Relaxed structures from a DFT study of Cr on Si's site at the Si core of the basal 90° Shockley partial in SiC (P63mc)

They can include metastable forms and reference structures, such as a clean host or a free molecule. Learned potentials proposed many of the starting structures, and made any amorphous part.

The defect in the dipole's cell (C448CrSi447, charge +2, net moment 2 μB), relaxed in r2SCAN:
896
Lattice="19.5527 -20.1928 -1.5565 17.7566 20.1928 1.5522 0 0 12.3107" pbc="T T T"
Si 8.972 -2.384 -0.184
C 8.887 -5.502 -0.063
C 17.573 -17.958 -0.014
Si 19.373 -17.338 -0.009
C 19.455 -15.447 -0.01
Si 15.949 -14.78 -0.012
Si 21.246 -14.824 -0.011
C 15.974 -12.896 -0.012
C 21.283 -12.923 -0.012
Si 14.212 -12.261 -0.012
Si 19.514 -12.287 -0.011
Si 24.853 -12.316 -0.019
C 14.206 -10.393 -0.013
C 19.519 -10.396 -0.01
C 24.863 -10.404 -0.013
Si 12.43 -9.781 -0.015
Si 17.742 -9.763 -0.01
Si 23.08 -9.766 -0.011
Si 28.431 -9.767 -0.015
C 12.411 -7.911 -0.019
C 17.718 -7.871 -0.009
C 23.068 -7.855 -0.007
C 28.434 -7.831 -0.008
Si 8.881 -7.349 -0.036
Si 14.17 -7.277 -0.012
Si 19.486 -7.244 -0.007
Si 24.846 -7.219 -0.008
Si 30.221 -7.198 -0.01
C 14.128 -5.401 -0.007
C 19.433 -5.353 -0.004
C 24.812 -5.309 -0.003
C 30.232 -5.255 -0.007
Si 10.642 -4.883 -0.018
Si 5.405 -4.812 -0.021
Si 15.872 -4.746 -0.004
Si 21.195 -4.715 -0.005
Si 26.593 -4.662 0.009
Si 32.058 -4.674 -0.008
C 10.651 -3.053 -0.007
C 5.485 -2.926 -0.018
C 15.775 -2.855 0.004
C 21.089 -2.818 -0.005
C 32.114 -2.754 -0.008
C 26.521 -2.743 0.035
Si 13.989 -2.252 0.006
Si 3.785 -2.238 0.011
Si 19.267 -2.203 0
Si 24.647 -2.16 0.009
Si 30.316 -2.079 -0.034
C 13.791 -0.364 0.03
C 19.078 -0.317 0.005
C 24.398 -0.267 0.016
C 35.994 -0.299 -0.003
C 4.049 -0.346 0.071
Si 5.931 0.243 0.124
Si 11.995 0.23 0.073
Si 9.407 0.205 1.203
C 8.069 -3.026 1.363
C 8.972 2.096 1.414
C 20.228 -17.979 1.533
C 22.12 -15.467 1.53
C 16.808 -15.425 1.527
Si 23.922 -14.854 1.523
Si 18.59 -14.803 1.528
C 13.33 -12.873 1.527
C 18.624 -12.91 1.528
C 23.953 -12.943 1.522
Si 16.86 -12.275 1.527
Si 22.179 -12.3 1.526
C 11.55 -10.404 1.524
C 16.86 -10.395 1.528
C 22.188 -10.4 1.528
C 27.538 -10.411 1.523
Si 9.773 -9.801 1.521
Si 15.085 -9.769 1.527
Si 20.406 -9.765 1.529
Si 25.757 -9.765 1.526
C 9.763 -7.939 1.51
C 15.061 -7.888 1.526
C 20.386 -7.866 1.532
C 25.754 -7.839 1.531
Si 11.528 -7.319 1.525
Si 16.822 -7.254 1.53
Si 22.16 -7.237 1.532
Si 27.539 -7.199 1.535
C 6.253 -5.456 1.516
C 11.507 -5.46 1.53
C 16.771 -5.369 1.534
C 22.111 -5.34 1.535
C 27.529 -5.266 1.545
Si 8.026 -4.875 1.457
Si 13.24 -4.783 1.531
Si 18.523 -4.728 1.535
Si 23.881 -4.699 1.537
Si 29.331 -4.622 1.537
C 2.88 -2.871 1.542
C 13.168 -2.893 1.544
C 18.415 -2.834 1.539
C 23.776 -2.797 1.541
C 29.334 -2.628 1.542
Si 6.369 -2.358 1.527
Si 11.395 -2.308 1.528
Si 16.611 -2.216 1.545
Si 21.938 -2.191 1.54
Si 33.094 -2.163 1.525
C 21.731 -0.304 1.54
C 33.33 -0.269 1.502
Si 19.913 0.324 1.545
Si 35.156 0.347 1.524
Si 25.181 0.435 1.545
C 19.749 2.216 1.546
Si 5.184 2.795 1.545
Si 10.758 2.757 1.517
Si 16.163 2.822 1.548
Si 21.49 2.861 1.545
Si 31.868 2.918 1.544
C 5.25 4.695 1.536
C 10.692 4.66 1.532
C 16.076 4.712 1.544
C 21.412 4.741 1.545
C 26.686 4.836 1.55
C 31.93 4.798 1.542
Si 7.059 5.304 1.509
Si 12.474 5.316 1.541
Si 17.845 5.354 1.544
Si 23.16 5.394 1.547
Si 28.443 5.471 1.542
C 7.078 7.227 1.527
C 12.446 7.228 1.542
C 17.803 7.25 1.544
C 23.128 7.272 1.544
C 28.432 7.328 1.539
Si 10.656 7.852 1.539
Si 16.015 7.871 1.544
Si 21.347 7.884 1.543
Si 26.656 7.922 1.542
C 10.656 9.774 1.543
C 16.006 9.767 1.544
C 21.331 9.761 1.542
C 26.645 9.778 1.535
Si 14.228 10.404 1.545
Si 19.559 10.395 1.543
Si 24.868 10.385 1.538
C 14.245 12.315 1.548
C 19.57 12.286 1.544
C 24.865 12.251 1.534
Si 16.036 12.932 1.547
Si 21.345 12.898 1.542
C 16.085 14.83 1.55
C 21.384 14.78 1.543
Si 17.885 15.451 1.55
Si 27.435 -2.128 1.573
C 11.158 -0.419 1.595
C 1.336 -0.316 1.55
C 16.404 -0.331 1.562
C 27.267 -0.201 1.635
Si 3.15 0.302 1.568
Si 14.577 0.286 1.586
Cr 29.7 0.341 1.646
C 3.351 2.193 1.551
C 14.392 2.179 1.552
C 25.008 2.287 1.55
C 30.1 2.323 1.561
Si 26.708 2.991 1.577
C 17.99 17.349 1.556
Si 16.243 17.998 1.553
C 6.743 -0.523 1.759
C 8.275 -0.526 2.471
Si 8.806 -2.356 2.906
Si 8.88 -7.336 3.044
C 8.876 -5.477 3.02
Si 32.574 0.4 3.044
Si 7.945 2.718 2.972
C 7.957 4.641 3.027
C 17.573 -17.96 3.065
Si 19.371 -17.338 3.069
C 19.453 -15.447 3.067
Si 15.953 -14.776 3.067
Si 21.244 -14.823 3.067
C 15.976 -12.895 3.067
C 21.282 -12.923 3.066
Si 14.212 -12.265 3.067
Si 19.513 -12.287 3.067
Si 24.855 -12.318 3.059
C 14.207 -10.397 3.066
C 19.518 -10.397 3.068
C 24.864 -10.405 3.065
Si 12.433 -9.786 3.063
Si 17.741 -9.764 3.068
Si 23.081 -9.766 3.067
Si 28.431 -9.766 3.064
C 12.417 -7.921 3.059
C 17.717 -7.873 3.069
C 23.068 -7.856 3.071
C 28.435 -7.831 3.073
Si 14.172 -7.278 3.064
Si 19.484 -7.245 3.071
Si 24.847 -7.219 3.072
Si 30.223 -7.201 3.069
C 14.131 -5.402 3.066
C 19.431 -5.355 3.075
C 24.813 -5.309 3.076
C 30.238 -5.261 3.073
Si 5.405 -4.818 3.065
Si 10.615 -4.827 3.05
Si 15.872 -4.744 3.073
Si 21.192 -4.718 3.075
Si 26.594 -4.656 3.088
Si 32.072 -4.693 3.071
C 5.491 -2.94 3.073
C 10.573 -2.933 3.058
C 15.772 -2.851 3.081
C 21.081 -2.823 3.078
C 32.15 -2.79 3.07
C 26.521 -2.732 3.104
Si 3.78 -2.248 3.081
Si 13.98 -2.245 3.088
Si 19.263 -2.203 3.079
Si 24.649 -2.167 3.079
Si 30.374 -2.124 3.09
C 3.968 -0.35 3.11
C 13.707 -0.363 3.143
C 19.065 -0.317 3.077
C 24.415 -0.276 3.062
C 30.817 -0.269 3.084
C 35.988 -0.298 3.072
Si 5.765 0.24 3.147
Si 0.501 0.323 3.092
Si 17.257 0.311 3.089
Si 22.555 0.35 3.071
C 6.069 2.13 3.068
C 11.669 2.121 3.088
C 17.085 2.204 3.084
C 22.388 2.235 3.081
C 32.709 2.273 3.078
C 27.542 2.417 3.133
Si 2.49 2.83 3.093
Si 13.46 2.783 3.092
Si 18.838 2.842 3.081
Si 24.111 2.9 3.097
Si 34.495 2.885 3.078
Si 29.293 3.02 3.082
C 13.383 4.682 3.082
C 18.752 4.727 3.082
C 24.056 4.772 3.086
C 29.309 4.863 3.083
Si 9.762 5.277 3.066
Si 15.163 5.336 3.084
Si 20.509 5.371 3.082
Si 25.797 5.442 3.093
Si 31.079 5.453 3.079
C 9.76 7.208 3.076
C 15.125 7.24 3.083
C 20.47 7.258 3.081
C 25.778 7.304 3.082
Si 7.979 7.858 3.07
Si 13.335 7.861 3.083
Si 18.687 7.877 3.082
Si 24 7.902 3.08
Si 29.315 7.931 3.08
C 13.33 9.772 3.083
C 18.673 9.764 3.082
C 23.986 9.766 3.077
Si 11.551 10.42 3.082
Si 16.899 10.4 3.083
Si 22.212 10.389 3.08
C 16.915 12.3 3.084
C 22.215 12.268 3.08
C 11.561 12.353 3.085
Si 18.697 12.918 3.084
Si 23.988 12.87 3.073
Si 13.36 12.956 3.083
C 18.746 14.809 3.086
C 13.395 14.865 3.083
Si 20.534 15.427 3.084
Si 15.211 15.472 3.087
C 15.303 17.376 3.088
Si 18.904 17.98 3.095
Si 11.825 0.222 3.189
Si 27.751 0.602 3.297
Si 8.339 0.214 4.294
C 8.054 -3.005 4.497
Si 30.044 0.552 4.498
C 8.799 2.081 4.504
C 20.228 -17.978 4.607
Si 22.039 -17.36 4.611
C 22.119 -15.466 4.604
C 16.805 -15.431 4.605
Si 23.921 -14.853 4.597
Si 18.588 -14.806 4.607
C 13.326 -12.882 4.605
C 18.623 -12.912 4.606
C 23.953 -12.942 4.598
Si 16.859 -12.276 4.606
Si 22.179 -12.299 4.604
C 11.551 -10.403 4.601
C 16.859 -10.395 4.607
C 22.189 -10.399 4.606
C 27.538 -10.413 4.6
Si 9.773 -9.802 4.596
Si 15.085 -9.767 4.604
Si 20.407 -9.764 4.607
Si 25.758 -9.764 4.605
C 9.764 -7.941 4.582
C 15.061 -7.886 4.605
C 20.388 -7.864 4.609
C 25.755 -7.839 4.61
Si 11.527 -7.316 4.589
Si 16.821 -7.253 4.608
Si 22.162 -7.234 4.61
Si 27.537 -7.195 4.615
C 6.253 -5.462 4.597
C 11.505 -5.454 4.583
C 16.77 -5.369 4.612
C 22.115 -5.336 4.614
C 27.525 -5.257 4.627
Si 8.017 -4.866 4.556
Si 13.246 -4.793 4.605
Si 18.522 -4.727 4.614
Si 23.887 -4.692 4.618
Si 29.325 -4.62 4.614
C 2.882 -2.865 4.621
C 13.182 -2.914 4.616
C 18.414 -2.834 4.619
C 23.79 -2.789 4.622
C 29.319 -2.641 4.613
Si 11.414 -2.361 4.628
Si 6.373 -2.299 4.609
Si 16.612 -2.216 4.621
Si 21.938 -2.186 4.616
Si 33.113 -2.173 4.605
C 1.351 -0.317 4.641
C 16.417 -0.33 4.628
C 21.706 -0.302 4.596
C 33.346 -0.276 4.598
Si 14.602 0.289 4.644
Si 19.899 0.325 4.611
Si 35.161 0.344 4.614
Si 25.143 0.385 4.632
C 3.366 2.187 4.635
C 14.408 2.182 4.625
C 19.739 2.217 4.618
C 24.983 2.274 4.639
C 30.117 2.376 4.621
Si 10.688 2.684 4.601
Si 5.204 2.78 4.628
Si 16.171 2.825 4.623
Si 21.479 2.862 4.618
Si 31.894 2.945 4.619
C 10.659 4.62 4.612
C 5.257 4.685 4.616
C 16.081 4.714 4.621
C 21.408 4.744 4.618
C 26.673 4.841 4.641
C 31.935 4.809 4.618
Si 7.066 5.291 4.589
Si 12.457 5.295 4.618
Si 17.848 5.356 4.621
Si 23.153 5.406 4.618
Si 28.434 5.464 4.629
C 7.081 7.219 4.605
C 12.438 7.217 4.619
C 17.805 7.251 4.621
C 23.125 7.279 4.617
C 28.431 7.324 4.621
Si 10.654 7.852 4.615
Si 16.017 7.871 4.621
Si 21.345 7.887 4.619
Si 26.655 7.921 4.62
C 10.656 9.775 4.618
C 16.007 9.768 4.621
C 21.33 9.763 4.619
C 26.644 9.776 4.612
Si 14.229 10.406 4.62
Si 19.558 10.395 4.621
Si 24.868 10.387 4.615
C 14.245 12.318 4.621
C 19.569 12.286 4.622
C 24.865 12.255 4.611
Si 16.037 12.932 4.622
Si 21.344 12.898 4.62
C 16.085 14.83 4.623
C 21.384 14.778 4.621
Si 17.885 15.452 4.626
C 17.99 17.352 4.631
Si 16.242 17.997 4.628
Si 27.392 -2.085 4.663
C 6.591 -0.403 4.689
Si 3.177 0.297 4.667
Si 26.678 2.994 4.673
C 11.028 -0.532 4.839
C 26.987 -0.217 4.776
C 9.484 -0.553 5.514
Si 8.972 -2.384 5.971
C 17.577 -17.962 6.139
Si 19.374 -17.339 6.146
C 19.455 -15.448 6.144
Si 15.946 -14.786 6.143
Si 21.246 -14.825 6.144
C 15.972 -12.9 6.144
C 21.283 -12.923 6.143
Si 14.211 -12.263 6.142
Si 19.514 -12.287 6.144
Si 24.853 -12.316 6.137
C 14.205 -10.395 6.142
C 19.519 -10.396 6.145
C 24.863 -10.404 6.143
Si 12.43 -9.781 6.14
Si 17.742 -9.763 6.145
Si 23.082 -9.763 6.145
Si 28.432 -9.769 6.14
C 12.411 -7.91 6.136
C 17.718 -7.871 6.146
C 23.072 -7.85 6.149
C 28.438 -7.838 6.146
Si 8.881 -7.349 6.119
Si 14.17 -7.276 6.144
Si 19.485 -7.243 6.148
Si 30.229 -7.213 6.139
C 8.887 -5.502 6.092
C 14.128 -5.401 6.148
C 30.251 -5.29 6.134
Si 10.642 -4.883 6.137
Si 5.404 -4.812 6.134
Si 32.074 -4.693 6.143
C 10.652 -3.053 6.148
C 5.484 -2.926 6.137
C 32.151 -2.781 6.137
Si 30.367 -2.126 6.131
C 24.265 -0.275 6.12
C 35.998 -0.302 6.149
C 30.626 -0.227 6.08
Si 22.506 0.346 6.139
Si 32.511 0.382 6.123
C 11.696 2.123 6.144
Si 7.956 2.721 6.092
C 7.96 4.644 6.127
Si 9.763 5.281 6.146
Si 7.979 7.857 6.147
Si 24.852 -7.212 6.15
C 19.432 -5.353 6.152
C 24.824 -5.295 6.157
Si 15.872 -4.745 6.152
Si 21.193 -4.714 6.153
Si 26.61 -4.632 6.183
C 15.776 -2.854 6.161
C 21.082 -2.817 6.156
C 26.562 -2.683 6.232
Si 13.989 -2.251 6.162
Si 3.784 -2.239 6.167
Si 19.263 -2.201 6.158
Si 24.64 -2.136 6.176
C 13.793 -0.364 6.187
C 4.048 -0.346 6.227
C 19.069 -0.314 6.162
Si 11.995 0.23 6.229
Si 0.496 0.324 6.167
Si 17.25 0.312 6.172
C 6.099 2.139 6.185
C 17.082 2.204 6.166
C 22.363 2.239 6.155
C 32.696 2.261 6.151
C 27.524 2.369 6.216
Si 13.473 2.795 6.156
Si 18.837 2.84 6.162
Si 24.075 2.934 6.157
Si 34.488 2.876 6.157
Si 29.269 2.967 6.182
C 13.389 4.689 6.157
C 18.753 4.726 6.161
C 24.04 4.798 6.155
C 29.3 4.829 6.164
Si 15.167 5.339 6.159
Si 20.51 5.37 6.16
Si 31.069 5.439 6.16
Si 25.787 5.455 6.172
C 9.761 7.21 6.153
C 15.128 7.241 6.159
C 20.471 7.258 6.159
C 25.774 7.314 6.161
Si 13.337 7.86 6.157
Si 18.687 7.877 6.16
Si 23.996 7.904 6.158
Si 29.315 7.933 6.157
C 13.333 9.769 6.158
C 18.673 9.764 6.16
C 23.984 9.768 6.155
Si 11.553 10.415 6.157
Si 16.898 10.4 6.16
Si 22.21 10.39 6.158
C 11.566 12.341 6.158
C 16.914 12.3 6.161
C 22.214 12.269 6.158
Si 13.363 12.95 6.162
Si 18.697 12.918 6.161
Si 23.988 12.867 6.152
C 18.746 14.81 6.163
C 13.404 14.855 6.163
Si 20.534 15.43 6.163
Si 15.216 15.467 6.164
C 15.316 17.369 6.166
Si 18.906 17.98 6.174
Si 5.931 0.242 6.279
Si 27.196 0.558 6.51
Si 9.408 0.205 7.359
C 8.068 -3.026 7.518
Si 8.026 -4.875 7.612
Si 25.102 0.532 7.569
C 8.972 2.096 7.569
C 20.227 -17.979 7.689
C 22.12 -15.468 7.685
C 16.81 -15.427 7.68
Si 23.922 -14.855 7.678
Si 18.59 -14.804 7.682
C 13.33 -12.872 7.681
C 18.624 -12.91 7.682
C 23.953 -12.943 7.677
Si 16.861 -12.274 7.681
Si 22.179 -12.299 7.681
C 11.55 -10.402 7.679
C 16.86 -10.394 7.682
C 22.189 -10.398 7.683
C 27.539 -10.413 7.678
Si 9.773 -9.8 7.676
Si 15.085 -9.768 7.681
Si 20.407 -9.764 7.684
Si 25.758 -9.764 7.681
C 9.763 -7.938 7.665
C 15.062 -7.888 7.681
C 20.388 -7.864 7.687
C 25.758 -7.839 7.687
Si 11.528 -7.318 7.681
Si 16.822 -7.253 7.685
Si 22.162 -7.233 7.688
Si 27.543 -7.201 7.688
C 6.253 -5.455 7.671
C 11.507 -5.459 7.685
C 16.771 -5.369 7.69
C 22.114 -5.335 7.691
C 27.55 -5.275 7.696
Si 13.24 -4.782 7.686
Si 18.523 -4.726 7.692
Si 23.884 -4.688 7.693
Si 29.375 -4.667 7.687
C 2.879 -2.87 7.698
C 13.168 -2.893 7.699
C 18.414 -2.832 7.698
C 23.776 -2.79 7.698
C 29.445 -2.764 7.686
Si 6.369 -2.358 7.682
Si 11.395 -2.308 7.683
Si 16.611 -2.215 7.702
Si 21.938 -2.183 7.696
Si 33.108 -2.176 7.683
Si 27.655 -2.107 7.744
C 1.333 -0.317 7.709
C 16.407 -0.329 7.722
C 21.717 -0.298 7.697
C 33.347 -0.279 7.657
Si 3.148 0.302 7.724
Si 14.579 0.287 7.743
Si 19.909 0.327 7.704
Si 35.159 0.342 7.68
Si 29.933 0.407 7.67
C 3.351 2.193 7.707
C 14.393 2.18 7.709
C 19.741 2.217 7.702
C 30.092 2.295 7.704
C 24.927 2.381 7.705
Si 5.184 2.795 7.701
Si 10.758 2.757 7.672
Si 16.165 2.822 7.705
Si 21.48 2.863 7.699
Si 31.868 2.908 7.696
Si 26.666 3.012 7.736
C 5.25 4.695 7.692
C 10.693 4.66 7.687
C 16.078 4.712 7.7
C 21.409 4.744 7.701
C 31.926 4.787 7.695
C 26.672 4.858 7.718
Si 7.059 5.304 7.665
Si 12.475 5.316 7.696
Si 17.847 5.354 7.7
Si 23.153 5.405 7.703
Si 28.432 5.476 7.697
C 7.078 7.227 7.683
C 12.447 7.228 7.697
C 17.804 7.249 7.699
C 23.125 7.28 7.7
C 28.43 7.332 7.694
Si 10.657 7.852 7.693
Si 16.017 7.87 7.699
Si 21.345 7.886 7.699
Si 26.654 7.926 7.698
C 10.658 9.773 7.697
C 16.007 9.766 7.699
C 21.33 9.763 7.697
C 26.644 9.782 7.691
Si 14.229 10.403 7.699
Si 19.558 10.396 7.699
Si 24.866 10.386 7.693
C 14.245 12.313 7.701
C 19.568 12.287 7.7
C 24.864 12.251 7.69
Si 16.036 12.93 7.701
Si 21.344 12.899 7.697
C 16.085 14.827 7.703
C 21.384 14.781 7.698
Si 17.885 15.45 7.704
C 17.992 17.348 7.71
Si 16.246 17.995 7.707
C 11.158 -0.419 7.75
C 6.742 -0.523 7.914
C 28.175 -0.245 7.852
C 8.275 -0.526 8.627
Si 8.805 -2.356 9.061
Si 7.945 2.718 9.128
C 17.569 -17.958 9.222
Si 19.368 -17.337 9.225
C 19.453 -15.447 9.222
Si 15.96 -14.768 9.219
Si 21.244 -14.823 9.222
C 15.981 -12.889 9.221
C 21.282 -12.922 9.22
Si 14.215 -12.263 9.221
Si 19.513 -12.286 9.222
Si 24.855 -12.318 9.214
C 14.208 -10.396 9.221
C 19.519 -10.396 9.223
C 24.865 -10.405 9.22
Si 12.433 -9.785 9.218
Si 17.742 -9.763 9.222
Si 23.082 -9.764 9.222
Si 28.432 -9.768 9.219
C 12.417 -7.92 9.214
C 17.717 -7.872 9.224
C 23.072 -7.851 9.225
C 28.438 -7.837 9.227
Si 8.88 -7.336 9.2
Si 14.172 -7.277 9.219
Si 19.485 -7.243 9.226
Si 24.852 -7.213 9.225
Si 30.228 -7.212 9.231
C 8.876 -5.477 9.175
C 14.131 -5.402 9.221
C 19.432 -5.353 9.23
C 24.825 -5.299 9.226
C 30.252 -5.289 9.24
Si 5.405 -4.817 9.22
Si 10.615 -4.827 9.205
Si 15.872 -4.744 9.229
Si 21.194 -4.714 9.23
Si 32.078 -4.697 9.23
Si 26.611 -4.643 9.221
C 5.49 -2.94 9.229
C 10.573 -2.934 9.213
C 15.772 -2.851 9.238
C 21.084 -2.817 9.235
C 32.165 -2.796 9.235
C 26.566 -2.705 9.212
Si 3.779 -2.248 9.237
Si 13.98 -2.245 9.244
Si 19.266 -2.202 9.237
Si 24.681 -2.135 9.202
Si 30.4 -2.117 9.22
C 19.077 -0.316 9.244
C 35.979 -0.299 9.237
C 24.439 -0.245 9.172
C 30.809 -0.247 9.155
Si 22.577 0.357 9.215
Si 32.559 0.373 9.208
C 6.068 2.13 9.224
C 11.669 2.122 9.243
C 17.087 2.204 9.243
C 22.374 2.241 9.241
C 32.715 2.263 9.226
Si 2.488 2.83 9.249
Si 13.461 2.783 9.248
Si 18.84 2.841 9.241
Si 34.493 2.88 9.229
Si 29.293 3.024 9.231
C 7.957 4.641 9.182
C 13.384 4.682 9.238
C 18.754 4.727 9.24
C 29.308 4.865 9.228
Si 9.762 5.277 9.221
Si 15.164 5.335 9.24
Si 20.511 5.37 9.24
Si 25.788 5.459 9.25
Si 31.08 5.454 9.232
C 9.76 7.208 9.231
C 15.126 7.24 9.238
C 20.471 7.258 9.239
C 25.775 7.317 9.24
Si 7.979 7.857 9.225
Si 13.336 7.86 9.238
Si 18.687 7.877 9.238
Si 23.996 7.905 9.24
Si 29.316 7.933 9.233
C 13.332 9.77 9.239
C 18.673 9.764 9.238
C 23.983 9.769 9.234
Si 11.553 10.416 9.237
Si 16.898 10.4 9.239
Si 22.21 10.391 9.236
C 11.564 12.344 9.241
C 16.913 12.3 9.241
C 22.214 12.27 9.235
Si 18.696 12.918 9.24
Si 23.988 12.87 9.228
Si 13.362 12.951 9.24
C 18.745 14.809 9.243
C 13.401 14.856 9.241
Si 20.533 15.427 9.24
Si 15.215 15.467 9.243
C 15.315 17.369 9.244
C 3.967 -0.35 9.266
C 13.707 -0.363 9.299
Si 5.764 0.24 9.303
Si 11.825 0.222 9.345
Si 0.496 0.324 9.252
Si 17.264 0.312 9.251
C 27.542 2.388 9.27
Si 24.082 2.931 9.251
C 24.044 4.797 9.253
Si 18.902 17.979 9.251
Si 27.882 0.579 9.502
Si 8.339 0.214 10.449
Si 29.986 0.578 10.6
C 9.764 -7.941 10.738
Si 11.527 -7.316 10.744
C 11.505 -5.454 10.738
Si 8.018 -4.866 10.711
C 8.054 -3.005 10.652
C 29.312 -2.634 10.75
C 8.799 2.081 10.659
Si 7.066 5.291 10.744
C 20.226 -17.977 10.763
Si 22.038 -17.359 10.767
C 22.119 -15.466 10.759
C 16.807 -15.426 10.76
Si 23.921 -14.853 10.753
Si 18.59 -14.804 10.762
C 13.329 -12.875 10.76
C 18.624 -12.91 10.761
C 23.953 -12.942 10.753
Si 16.862 -12.273 10.761
Si 22.179 -12.299 10.758
C 11.551 -10.403 10.757
C 16.86 -10.392 10.762
C 22.188 -10.399 10.76
C 27.538 -10.413 10.756
Si 9.774 -9.801 10.752
Si 15.085 -9.766 10.76
Si 20.407 -9.764 10.762
Si 25.758 -9.765 10.759
C 15.061 -7.886 10.76
C 20.389 -7.863 10.764
C 25.755 -7.84 10.764
Si 16.822 -7.253 10.763
Si 22.164 -7.232 10.764
Si 27.537 -7.196 10.764
C 6.254 -5.462 10.752
C 16.77 -5.369 10.767
C 22.12 -5.332 10.767
C 27.525 -5.261 10.771
Si 13.246 -4.794 10.76
Si 18.523 -4.728 10.769
Si 23.893 -4.686 10.763
Si 29.324 -4.615 10.759
C 2.882 -2.865 10.777
C 13.182 -2.914 10.771
C 18.414 -2.834 10.774
C 23.807 -2.775 10.758
Si 11.414 -2.361 10.783
Si 6.373 -2.299 10.765
Si 16.613 -2.217 10.777
Si 21.955 -2.185 10.767
Si 33.101 -2.165 10.771
Si 27.383 -2.116 10.793
C 6.591 -0.403 10.844
C 1.349 -0.317 10.798
C 16.419 -0.331 10.785
C 21.762 -0.298 10.768
C 26.93 -0.26 10.843
C 33.319 -0.269 10.78
Si 3.176 0.297 10.823
Si 14.603 0.288 10.799
Si 19.925 0.327 10.777
Si 35.144 0.348 10.781
Si 25.157 0.394 10.759
C 3.365 2.187 10.791
C 14.409 2.182 10.781
C 19.746 2.216 10.781
C 24.991 2.28 10.778
C 30.159 2.415 10.755
Si 10.688 2.684 10.756
Si 5.204 2.78 10.784
Si 16.172 2.825 10.78
Si 21.485 2.859 10.781
Si 26.684 3.002 10.781
Si 31.91 2.96 10.762
C 10.659 4.62 10.767
C 5.257 4.685 10.772
C 16.081 4.714 10.777
C 21.41 4.742 10.781
C 26.677 4.846 10.788
C 31.95 4.824 10.769
Si 12.457 5.296 10.773
Si 17.848 5.356 10.778
Si 23.154 5.405 10.786
Si 28.439 5.467 10.776
C 7.081 7.219 10.76
C 12.439 7.217 10.774
C 17.805 7.25 10.777
C 23.124 7.28 10.781
C 28.432 7.327 10.774
Si 10.655 7.852 10.771
Si 16.017 7.871 10.776
Si 21.345 7.887 10.778
Si 26.656 7.924 10.776
C 10.658 9.774 10.776
C 16.007 9.768 10.777
C 21.33 9.763 10.775
C 26.645 9.779 10.769
Si 14.229 10.406 10.778
Si 19.557 10.395 10.777
Si 24.868 10.388 10.771
C 14.244 12.318 10.781
C 19.568 12.286 10.778
C 24.865 12.256 10.767
Si 16.036 12.932 10.78
Si 21.344 12.898 10.775
C 16.084 14.83 10.783
C 21.383 14.779 10.777
Si 17.884 15.452 10.783
C 17.988 17.352 10.79
Si 16.239 17.997 10.788
C 11.027 -0.532 10.994
C 9.484 -0.553 11.669
C 30.538 -0.19 12.221
Si 7.956 2.721 12.247
Si 0.494 0.325 12.324
Si 17.254 0.311 12.326
Si 22.565 0.349 12.323
Si 32.464 0.414 12.304
Si 27.598 0.572 12.317
C 6.099 2.139 12.34
C 11.696 2.122 12.299
C 17.084 2.203 12.322
C 22.39 2.235 12.32
C 32.695 2.279 12.31
C 27.56 2.379 12.321
Si 13.472 2.795 12.311
Si 18.84 2.839 12.319
Si 24.112 2.902 12.315
Si 34.487 2.883 12.313
Si 29.327 2.985 12.317
C 7.96 4.644 12.282
C 13.388 4.689 12.313
C 18.753 4.726 12.317
C 24.056 4.774 12.321
C 29.312 4.842 12.314
Si 9.763 5.281 12.301
Si 15.166 5.339 12.314
Si 20.51 5.369 12.318
Si 25.795 5.447 12.324
Si 31.082 5.448 12.311
C 9.761 7.21 12.308
C 15.127 7.242 12.314
C 20.47 7.257 12.316
C 25.777 7.308 12.317
Si 7.979 7.858 12.303
Si 13.336 7.86 12.312
Si 18.687 7.877 12.316
Si 23.999 7.903 12.316
Si 29.317 7.933 12.312
C 13.332 9.77 12.315
C 18.673 9.764 12.316
C 23.985 9.767 12.311
Si 11.553 10.416 12.317
Si 16.898 10.4 12.316
Si 22.212 10.389 12.313
C 11.565 12.343 12.324
C 16.914 12.3 12.318
C 22.215 12.268 12.313
Si 18.697 12.919 12.317
Si 23.989 12.867 12.308
Si 13.362 12.953 12.323
C 18.746 14.81 12.32
C 13.4 14.86 12.329
Si 20.534 15.43 12.319
Si 15.212 15.471 12.324
C 15.309 17.374 12.329
Si 18.905 17.98 12.331
